Calculated properties

AlN (aluminum nitride), B_N, defect charge +4, off-center B resembling an interstitial next to a vacancy, scattering by free carriers excluded, mean over crystal directions
functional: PBEsol (partly with r2SCAN force constants) + T-matrix and Boltzmann transport
remark: the same calculation in r2SCAN missed its lab check on dopants that give free carriers; the defect's scattering is probably a little low
κ_lat(300 K) at a defect concentration of 1×10¹⁷ cm⁻³: 311 W/(m·K)
lattice thermal conductivity (LTC) with 1 × 10^18 defects/cm^3 at T = 300 K: 299 W/(m·K)
phononic thermal conductivity at 300 K with 1 × 10¹⁹ defects per cubic centimetre: 227 W/(m·K)
lattice heat conductivity for 1 × 10²⁰ defects per cubic centimetre at 300 K: 98.9 W/(m·K)
lattice thermal conductivity at 300 K for a defect concentration of 1 × 10²¹ cm⁻³: 31.6 W/(m·K)

clean TiN (100) facet, reaction MoO2Cl2 → MoO2Cl* + Cl* at a full inhibitor layer of aniline (bound by aniline → C6H6N* + ½ H2; 4.5 per nm²), less one molecule per cell,, 1.78 nm² supercell, gas pressure 10 Pa
functional: transition-state theory on r2SCAN+rVV10
remark: not checked against measurements; with estimated vibrations
Arrhenius activation energy for reaction from the adsorbed state (400 °C): 0.81 eV
lg(A/s⁻¹) for the forward reaction of the adsorbed reactant, T = 400 °C: 13.2
log10 of the rate constant from the adsorbed state in s⁻¹ at 400 °C: 7.2
log10 k_r (reverse reaction, k_r in s⁻¹) at 400 °C: 12.2
log₁₀ of the forward reaction rate per surface site (s⁻¹) at 400 °C, back reaction ignored: 4.2